With r2SCAN, we obtain for Ru5NiHf6 in Immm, No. 71 an E_f of -0.8 eV per atom.